{"formula": "zinc-blende AlP", "sg": "F-43m", "case": "Nb on Al's site", "xc": "r²SCAN with HSE06 band edges", "zero-phonon energy for electron capture at a centre of charge +1 [eV]": 1.18, "E_rel (e⁻ capture at q = +1) [eV]": 0.17, "mean phonon energy E_ph for capture of an electron by the +1 charge state [meV]": 46, "lower bound on the HR factor for electron capture at charge +1": 3.7, "classical barrier for electron capture by multiphonon emission at a center of charge +1 [eV]": 1.50, "full width at half maximum of the emission band at 300 K for electron capture at charge +1 [eV]": 0.25}
{"formula": "Al2MgO4 spinel", "sg": "Fd-3m", "case": "palladium on the magnesium site (Pd_Mg)", "xc": "r²SCAN with HSE06 band edges", "zero-phonon line energy E_ZPL for capture of a hole by the defect with charge -1 [eV]": 4.39, "lattice relaxation energy for hole capture by the -1 charge state [eV]": 1.08, "⟨ħω⟩ (h⁺ capture, initial q = -1) [meV]": 75, "lower limit of the Huang-Rhys parameter for hole capture at q = -1": 14.4, "classical energy barrier for hole capture by multiphonon emission at charge -1 [eV]": 2.53, "PL band width W(300 K) for hole capture by the -1 state [eV]": 0.71}
{"formula": "rhombohedral LiNbO3", "sg": "R3c", "case": "platinum interstitial (Pt_i)", "xc": "DD-RSH-CAM", "remark": "a lower state may be missing; a charge may not be stable; the guest may have taken a host atom's site; this method missed its lab check on levels", "zero-phonon line energy E_ZPL for capture of a hole by the defect with charge +3 [eV]": 3.84, "lattice relaxation energy for hole capture by the +3 charge state [eV]": 1.92, "⟨ħω⟩ (h⁺ capture, initial q = +3) [meV]": 59, "lower limit of the Huang-Rhys parameter for hole capture at q = +3": 32.6, "classical energy barrier for hole capture by multiphonon emission at charge +3 [eV]": 0.48, "peak photon energy emitted if hole capture by the +3 charge state is radiative [eV]": 1.92}
{"formula": "ordered In0.25Al0.75P", "sg": "P-43m", "case": "rhodium on the indium site (Rh_In), chemically ordered alloy", "xc": "HSE06", "zero-phonon energy for electron capture at a centre of charge 0 [eV]": 1.22, "E_rel (e⁻ capture at q = 0) [eV]": 0.26, "mean phonon energy E_ph for capture of an electron by the 0 charge state [meV]": 37, "lower bound on the HR factor for electron capture at charge 0": 7.2, "classical barrier for electron capture by multiphonon emission at a center of charge 0 [eV]": 0.87, "E_em (radiative e⁻ capture, initial charge 0) [eV]": 0.96}
{"formula": "rock-salt PbSe", "sg": "Fm-3m", "case": "molybdenum interstitial (Mo_i)", "xc": "r²SCAN+rVV10 with HSE06 band edges", "remark": "a lower state may be missing; a charge may not be stable; this method missed its lab check on levels", "zero-phonon energy for electron capture at a centre of charge +4 [eV]": 0.37, "E_rel (e⁻ capture at q = +4) [eV]": 0.23, "mean phonon energy E_ph for capture of an electron by the +4 charge state [meV]": 15, "lower bound on the HR factor for electron capture at charge +4": 16.0, "classical barrier for electron capture by multiphonon emission at a center of charge +4 [eV]": 0.02}
{"formula": "ordered Mg0.75Cd0.25Te", "sg": "P-43m", "case": "indium on the cadmium site (In_Cd), chemically ordered alloy", "xc": "DD-RSH-CAM", "remark": "a charge may not be stable; this method missed its lab check on levels", "zero-phonon line energy E_ZPL for capture of a hole by the defect with charge 0 [eV]": 2.59, "lattice relaxation energy for hole capture by the 0 charge state [eV]": 0.54, "⟨ħω⟩ (h⁺ capture, initial q = 0) [meV]": 18, "lower limit of the Huang-Rhys parameter for hole capture at q = 0": 29.5, "classical energy barrier for hole capture by multiphonon emission at charge 0 [eV]": 1.92, "peak photon energy emitted if hole capture by the 0 charge state is radiative [eV]": 2.04}
{"formula": "rutile F2Mg", "sg": "P4_2/mnm", "case": "beryllium on the magnesium site (Be_Mg)", "xc": "HSE06", "zero-phonon energy for electron capture at a centre of charge +1 [eV]": 9.31, "E_rel (e⁻ capture at q = +1) [eV]": 1.80, "mean phonon energy E_ph for capture of an electron by the +1 charge state [meV]": 57, "lower bound on the HR factor for electron capture at charge +1": 31.5, "classical barrier for electron capture by multiphonon emission at a center of charge +1 [eV]": 7.85, "E_em (radiative e⁻ capture, initial charge +1) [eV]": 7.52}
{"formula": "stibnite S3Sb2", "sg": "Pnma", "case": "nitrogen interstitial (N_i)", "xc": "r²SCAN+rVV10 with HSE06 band edges", "remark": "a lower state may be missing", "zero-phonon energy for electron capture at a centre of charge +3 [eV]": 1.11}
{"formula": "ordered Hf0.5Zr0.5O2", "sg": "Cmmm", "case": "copper on the zirconium site (Cu_Zr)", "xc": "HSE06", "remark": "this method missed its lab check on levels", "zero-phonon energy for electron capture at a centre of charge -1 [eV]": 3.92, "E_rel (e⁻ capture at q = -1) [eV]": 1.07, "mean phonon energy E_ph for capture of an electron by the -1 charge state [meV]": 72, "lower bound on the HR factor for electron capture at charge -1": 14.8, "classical barrier for electron capture by multiphonon emission at a center of charge -1 [eV]": 1.91, "E_em (radiative e⁻ capture, initial charge -1) [eV]": 2.86}
{"formula": "trigonal FOY", "case": "phosphorus on the yttrium site (P_Y)", "xc": "r²SCAN with HSE06 band edges", "zero-phonon line energy E_ZPL for capture of a hole by the defect with charge -2 [eV]": 4.96, "lattice relaxation energy for hole capture by the -2 charge state [eV]": 1.28, "⟨ħω⟩ (h⁺ capture, initial q = -2) [meV]": 62, "lower limit of the Huang-Rhys parameter for hole capture at q = -2": 20.5, "classical energy barrier for hole capture by multiphonon emission at charge -2 [eV]": 2.66, "PL band width W(300 K) for hole capture by the -2 state [eV]": 0.73}
{"formula": "B-O5Ta2", "sg": "C2/c", "case": "cobalt on the tantalum site (Co_Ta)", "xc": "DD-RSH-CAM", "remark": "this method missed its lab check on levels", "zero-phonon line energy E_ZPL for capture of a hole by the defect with charge -3 [eV]": 3.08, "lattice relaxation energy for hole capture by the -3 charge state [eV]": 1.06, "⟨ħω⟩ (h⁺ capture, initial q = -3) [meV]": 89, "lower limit of the Huang-Rhys parameter for hole capture at q = -3": 11.9, "classical energy barrier for hole capture by multiphonon emission at charge -3 [eV]": 0.95, "peak photon energy emitted if hole capture by the -3 charge state is radiative [eV]": 2.01}
{"formula": "luzonite-type Ga0.75Al0.25As", "case": "bismuth on the gallium site (Bi_Ga), chemically ordered alloy", "xc": "HSE06", "zero-phonon line energy E_ZPL for capture of a hole by the defect with charge 0 [eV]": 0.85, "lattice relaxation energy for hole capture by the 0 charge state [eV]": 0.11, "⟨ħω⟩ (h⁺ capture, initial q = 0) [meV]": 28, "lower limit of the Huang-Rhys parameter for hole capture at q = 0": 4.0, "classical energy barrier for hole capture by multiphonon emission at charge 0 [eV]": 1.19, "peak photon energy emitted if hole capture by the 0 charge state is radiative [eV]": 0.73}
{"formula": "BN", "sg": "F-43m", "case": "Au on B's site", "xc": "HSE06", "zero-phonon energy for electron capture at a centre of charge 0 [eV]": 3.12, "E_rel (e⁻ capture at q = 0) [eV]": 0.45, "mean phonon energy E_ph for capture of an electron by the 0 charge state [meV]": 122, "lower bound on the HR factor for electron capture at charge 0": 3.7, "classical barrier for electron capture by multiphonon emission at a center of charge 0 [eV]": 3.99, "E_em (radiative e⁻ capture, initial charge 0) [eV]": 2.67}
{"formula": "GaAlSb2", "sg": "P-4m2", "case": "interstitial Fe, an ordered alloy", "xc": "DD-RSH-CAM", "remark": "a lower state may be missing; this method missed its lab check on levels", "zero-phonon energy for electron capture at a centre of charge +2 [eV]": 0.78, "E_rel (e⁻ capture at q = +2) [eV]": 0.39, "E_em (radiative e⁻ capture, initial charge +2) [eV]": 0.38, "full width at half maximum of the emission band at 300 K for electron capture at charge +2 [eV]": 0.34}
{"formula": "cristobalite-like GeSe2", "sg": "I-42d", "case": "Bi on Se's site", "xc": "r²SCAN+rVV10 with HSE06 band edges", "remark": "this method missed its lab check on levels", "zero-phonon line energy E_ZPL for capture of a hole by the defect with charge -1 [eV]": 1.65, "lattice relaxation energy for hole capture by the -1 charge state [eV]": 0.51, "⟨ħω⟩ (h⁺ capture, initial q = -1) [meV]": 15, "lower limit of the Huang-Rhys parameter for hole capture at q = -1": 34.4, "classical energy barrier for hole capture by multiphonon emission at charge -1 [eV]": 0.64, "PL band width W(300 K) for hole capture by the -1 state [eV]": 0.39}
{"formula": "O4SiZr", "sg": "I4_1/amd", "case": "calcium on the zirconium site (Ca_Zr)", "xc": "r²SCAN with HSE06 band edges + a polaron self-interaction correction", "remark": "a charge may not be stable", "zero-phonon energy for electron capture at a centre of charge -1 [eV]": 5.10, "E_rel (e⁻ capture at q = -1) [eV]": 1.12, "mean phonon energy E_ph for capture of an electron by the -1 charge state [meV]": 79, "lower bound on the HR factor for electron capture at charge -1": 14.2, "classical barrier for electron capture by multiphonon emission at a center of charge -1 [eV]": 3.52, "full width at half maximum of the emission band at 300 K for electron capture at charge -1 [eV]": 0.74}
{"formula": "ordered Mg0.5Zn0.5Se", "sg": "P-4m2", "case": "hafnium on the zinc site (Hf_Zn), chemically ordered alloy", "xc": "DD-RSH-CAM", "zero-phonon line energy E_ZPL for capture of a hole by the defect with charge +1 [eV]": 2.36, "lattice relaxation energy for hole capture by the +1 charge state [eV]": 0.41, "⟨ħω⟩ (h⁺ capture, initial q = +1) [meV]": 30, "lower limit of the Huang-Rhys parameter for hole capture at q = +1": 13.9, "classical energy barrier for hole capture by multiphonon emission at charge +1 [eV]": 2.30, "peak photon energy emitted if hole capture by the +1 charge state is radiative [eV]": 1.94}
{"formula": "HfO4Si", "sg": "I4_1/amd", "case": "platinum on the silicon site (Pt_Si)", "xc": "HSE06", "zero-phonon energy for electron capture at a centre of charge 0 [eV]": 4.02, "E_rel (e⁻ capture at q = 0) [eV]": 1.67, "mean phonon energy E_ph for capture of an electron by the 0 charge state [meV]": 68, "lower bound on the HR factor for electron capture at charge 0": 24.5, "classical barrier for electron capture by multiphonon emission at a center of charge 0 [eV]": 0.82, "E_em (radiative e⁻ capture, initial charge 0) [eV]": 2.35}
{"formula": "GaAl3P4", "sg": "P-43m", "case": "interstitial As, an ordered alloy", "xc": "r²SCAN with HSE06 band edges", "remark": "a lower state may be missing", "zero-phonon line energy E_ZPL for capture of a hole by the defect with charge -1 [eV]": 1.49, "lattice relaxation energy for hole capture by the -1 charge state [eV]": 0.22, "PL band width W(300 K) for hole capture by the -1 state [eV]": 0.27}
{"formula": "zinc-blende GaP", "sg": "F-43m", "case": "interstitial Pt", "xc": "DD-RSH-CAM", "remark": "a lower state may be missing; this method missed its lab check on levels", "zero-phonon energy for electron capture at a centre of charge +1 [eV]": 1.90, "E_rel (e⁻ capture at q = +1) [eV]": 0.25, "mean phonon energy E_ph for capture of an electron by the +1 charge state [meV]": 26, "lower bound on the HR factor for electron capture at charge +1": 9.6, "classical barrier for electron capture by multiphonon emission at a center of charge +1 [eV]": 2.69, "E_em (radiative e⁻ capture, initial charge +1) [eV]": 1.65}
{"formula": "zinc-blende SZn", "sg": "F-43m", "case": "nitrogen on the sulfur site (N_S)", "xc": "HSE06", "remark": "not converged with the cell's size; a lower state may be missing; not checked against measurements", "zero-phonon energy for electron capture at a centre of charge 0 [eV]": 3.10, "E_rel (e⁻ capture at q = 0) [eV]": 0.50, "mean phonon energy E_ph for capture of an electron by the 0 charge state [meV]": 35, "lower bound on the HR factor for electron capture at charge 0": 14.2, "classical barrier for electron capture by multiphonon emission at a center of charge 0 [eV]": 3.41, "E_em (radiative e⁻ capture, initial charge 0) [eV]": 2.60}
{"formula": "O3W", "sg": "P2_1/c", "case": "bismuth on the tungsten site (Bi_W)", "xc": "DD-RSH-CAM", "remark": "this method missed its lab check on levels", "zero-phonon energy for electron capture at a centre of charge 0 [eV]": 2.17, "E_rel (e⁻ capture at q = 0) [eV]": 1.56, "mean phonon energy E_ph for capture of an electron by the 0 charge state [meV]": 57, "lower bound on the HR factor for electron capture at charge 0": 27.7, "classical barrier for electron capture by multiphonon emission at a center of charge 0 [eV]": 0.06}
{"formula": "rhombohedral AlLaO3", "sg": "R-3c", "case": "tantalum interstitial (Ta_i)", "xc": "HSE06", "remark": "a lower state may be missing; the guest may have taken a host atom's site; an unsure finite-size correction; this method missed its lab check on levels", "zero-phonon line energy E_ZPL for capture of a hole by the defect with charge +4 [eV]": 3.26, "lattice relaxation energy for hole capture by the +4 charge state [eV]": 0.88, "⟨ħω⟩ (h⁺ capture, initial q = +4) [meV]": 63, "lower limit of the Huang-Rhys parameter for hole capture at q = +4": 13.8, "classical energy barrier for hole capture by multiphonon emission at charge +4 [eV]": 1.62, "peak photon energy emitted if hole capture by the +4 charge state is radiative [eV]": 2.38}
{"formula": "Al3N4Y", "sg": "Cm", "case": "niobium on the yttrium site (Nb_Y), chemically ordered alloy", "xc": "HSE06", "zero-phonon line energy E_ZPL for capture of a hole by the defect with charge +1 [eV]": 2.61, "lattice relaxation energy for hole capture by the +1 charge state [eV]": 0.72, "⟨ħω⟩ (h⁺ capture, initial q = +1) [meV]": 88, "lower limit of the Huang-Rhys parameter for hole capture at q = +1": 8.1, "classical energy barrier for hole capture by multiphonon emission at charge +1 [eV]": 1.24, "peak photon energy emitted if hole capture by the +1 charge state is radiative [eV]": 1.89}